crystal & space group & theory & result \\
\hline
GaAlF6 & Imma & Boltzmann equation in the hybrid HSE06 & share of the lattice thermal conductivity that is tunnelling between modes at 300 K by the Boltzmann equation in HSE06 5.27 %; ratio of the best direction's lattice thermal conductivity to the worst's at 300 K by the Boltzmann equation in HSE06 1.15; lattice thermal conductivity in its worst direction at 300 K by the Boltzmann equation in HSE06 8.09 W/(m K); mean width of the phonons, as a share of their frequency, at 300 K by the Boltzmann equation in HSE06 1.49 %; mean lattice thermal conductivity in HSE06 at 300 K 8.8 W/(m K) \\
CaHf6TiCo6PtSb7As & R3m & Boltzmann equation in the hybrid HSE06 & share of the lattice thermal conductivity that is tunnelling between modes at 300 K by the Boltzmann equation in HSE06 3.35 %; ratio of the lattice thermal conductivity in HSE06 at 300 K in the best direction to that in the worst 4; lattice thermal conductivity in HSE06 at 300 K in the worst direction 2.19 W/(m K); mean width of the phonons, as a share of their frequency, in HSE06 at 300 K 0.5 %; mean lattice thermal conductivity at 300 K by the Boltzmann equation in HSE06 6.56 W/(m K) \\
LiCaN & Pnma & Boltzmann equation in the hybrid HSE06 & share of the lattice thermal conductivity that is tunnelling between modes at 300 K by the Boltzmann equation in HSE06 4.50 %; ratio of the best direction's lattice thermal conductivity to the worst's at 300 K by the Boltzmann equation in HSE06 1.79; lattice thermal conductivity in its worst direction at 300 K by the Boltzmann equation in HSE06 6.84 W/(m K); mean width of the phonons, as a share of their frequency, at 300 K by the Boltzmann equation in HSE06 1.97 %; mean lattice thermal conductivity in HSE06 at 300 K 9.16 W/(m K) \\
Cs4BaSr3As4O12 & P1 & Boltzmann equation in the hybrid HSE06 & share of the lattice thermal conductivity that is tunnelling between modes at 300 K by the Boltzmann equation in HSE06 50.46 %; ratio of the best direction's lattice thermal conductivity to the worst's at 300 K by the Boltzmann equation in HSE06 2.49; lattice thermal conductivity in its worst direction at 300 K by the Boltzmann equation in HSE06 0.27 W/(m K); mean width of the phonons, as a share of their frequency, at 300 K by the Boltzmann equation in HSE06 7.54 %; mean lattice thermal conductivity in HSE06 at 300 K 0.46 W/(m K) \\
magnesium sulfide (MgS) & P63mc & Boltzmann equation in the hybrid HSE06 & share of the lattice thermal conductivity that is tunnelling between modes at 300 K by the Boltzmann equation in HSE06 0.66 %; ratio of the best direction's lattice thermal conductivity to the worst's at 300 K by the Boltzmann equation in HSE06 1.17; lattice thermal conductivity in its worst direction at 300 K by the Boltzmann equation in HSE06 27.81 W/(m K); mean width of the phonons, as a share of their frequency, at 300 K by the Boltzmann equation in HSE06 0.65 %; mean lattice thermal conductivity in HSE06 at 300 K 30.9 W/(m K) \\
magnesium orthovanadate (Mg3V2O8) & R-3m & Boltzmann equation in the hybrid HSE06 & share of the lattice thermal conductivity that is tunnelling between modes at 300 K by the Boltzmann equation in HSE06 7.14 %; ratio of the lattice thermal conductivity in HSE06 at 300 K in the best direction to that in the worst 1.3; lattice thermal conductivity in HSE06 at 300 K in the worst direction 6.52 W/(m K); mean width of the phonons, as a share of their frequency, in HSE06 at 300 K 1.9 %; mean lattice thermal conductivity at 300 K by the Boltzmann equation in HSE06 7.14 W/(m K) \\
Ni5Al6O14 & P-1 & Boltzmann equation in the hybrid HSE06 & share of the lattice thermal conductivity that is tunnelling between modes at 300 K by the Boltzmann equation in HSE06 7.00 %; mean width of the phonons, as a share of their frequency, at 300 K by the Boltzmann equation in HSE06 1.00 % \\
La2ZnO4 & Pnma & Boltzmann equation in the hybrid HSE06 & share of the lattice thermal conductivity that is tunnelling between modes at 300 K by the Boltzmann equation in HSE06 11.52 %; ratio of the best direction's lattice thermal conductivity to the worst's at 300 K by the Boltzmann equation in HSE06 1.67; lattice thermal conductivity in HSE06 at 300 K in the worst direction 2.60 W/(m K); mean width of the phonons, as a share of their frequency, at 300 K by the Boltzmann equation in HSE06 3.77 %; mean lattice thermal conductivity at 300 K by the Boltzmann equation in HSE06 3.51 W/(m K) \\